compound & space group & system & functional & result \\
\hline
rhombohedral LaHfZn$_{17}$ & R3m, no. 160 & - & r²SCAN & V$_{zz}$(La) -0.62 ×10²¹ V/m²; EFG asymmetry parameter η at the La site 0.00; absolute value of the nuclear quadrupole coupling constant of lanthanum 3.10 MHz; highest zero-field quadrupole resonance frequency of the La nuclei 0.665 MHz; V$_{zz}$(Hf) -2.54 ×10²¹ V/m²; EFG asymmetry parameter η at the Hf site 0.00 \\
PdPtSi2 & P21/m & - & r²SCAN & stiffness coefficient c$_{46}$ 6.1 GPa \\
orthorhombic Sr$_3$Al$_3$Si$_2$ & Cmcm, no. 63 & - & r²SCAN & average net Bader charge per Sr atom 1.32 e; average net Bader charge per Si atom -2.40 e \\
orthorhombic Ti$_3$Nb$_3$Al$_2$ & Pmmm, no. 47 & - & r²SCAN & average net Bader charge per Ti atom 0.88 e; average net Bader charge per Nb atom -0.38 e; average net Bader charge per Al atom -0.74 e \\
orthorhombic Zr$_3$Pd$_2$Zn$_9$ & Immm, no. 71 & - & r²SCAN & interband contribution to ε$_2$ at 0.5 eV 82; interband contribution to ε$_2$ at 0.75 eV 62; interband contribution to ε$_2$ at 1 eV 51; interband contribution to ε$_2$ at 1.25 eV 39; interband contribution to ε$_2$ at 1.5 eV 26; interband contribution to ε$_2$ at 2 eV 17 \\
monoclinic MnW$_2$Se$_2$S$_4$ & Pc, no. 7 & - & r2SCAN+rVV10 shifted to the HSE06 gap & refractive index at 589 nm normal to the bc plane 3.25; refractive index along the b axis at 589 nm 4.65; index of refraction along c at a wavelength of 589 nm 4.94 \\
RbBa2P5O15 & Pc & - & r²SCAN & hole effective mass at 5 degrees from the crystallographic c direction 31 m_e; hole effective mass along b 43 m_e \\
tetragonal La$_2$Pt$_4$Ge$_3$As & P-4m2, no. 115 & - & r²SCAN & absolute value of the nuclear quadrupole coupling constant of arsenic 51.3 MHz; highest zero-field quadrupole resonance frequency of the As nuclei 25.6 MHz \\
orthorhombic NbV$_2$Ru$_3$ & Pmma, no. 51 & Ru-99 Mossbauer data & r²SCAN & ⟨δ⟩ relative to Ru metal 0.05 mm/s \\
triclinic C$_8$H$_8$N$_2$O$_2$S$_4$Zn & P-1, no. 2 & - & HSE06 & calculated band gap 3.9 eV \\
trigonal AcBiSnO$_6$ & P-31c, no. 163 & - & r²SCAN & average net Bader charge per Bi atom 2.60 e; average net Bader charge per Ac atom 2.43 e; average net Bader charge per Sn atom 2.55 e; average net Bader charge per O atom -1.26 e \\
triclinic K$_2$AgSbCl$_6$ & P-1, no. 2 & - & r2SCAN+rVV10 & E$_{hull}$ 27 meV/atom; cohesive energy 3.07 eV atom⁻¹; theoretical density 3.11 g/cm³; formation energy with SOC -1.492 eV atom⁻¹ \\
cubic Zr$_6$PdZn & Pm-3, no. 200 & - & r²SCAN & zirconium 4d density of states at the Fermi energy per eV per zirconium atom 1.45; palladium 4d density of states at the Fermi energy per eV per palladium atom 0.24; zinc 3d density of states at the Fermi energy per eV per zinc atom 0.028 \\
Rh4Ge3Sb & Pm & - & r²SCAN & stiffness coefficient c$_{11}$ 310 GPa; stiffness coefficient c$_{12}$ 127 GPa; stiffness coefficient c$_{13}$ 122 GPa; stiffness coefficient c$_{22}$ 197 GPa; stiffness coefficient c$_{23}$ 135 GPa; stiffness coefficient c$_{33}$ 237 GPa \\
monoclinic Ni$_2$RhI$_6$ & C2/m, no. 12 & - & r2SCAN+U+rVV10 & heat of formation -0.2 eV atom⁻¹ \\
monoclinic Ag$_3$CrI$_2$F$_6$ & C2/m, no. 12 & - & HSE06 & max. abs. magnetic moment per Cr atom (within atomic spheres) 2.26 μB; max. abs. magnetic moment per Ag atom (within atomic spheres) 0.25 μB; max. abs. magnetic moment per I atom (within atomic spheres) 0.18 μB \\